Computed values

1. ordered Mg0.5Zn0.5O in R-3m, shear strain of +3.6% between the [0001] and [11-20] directions: HSE06+BSE refractive index at 589 nm with excitons 2.023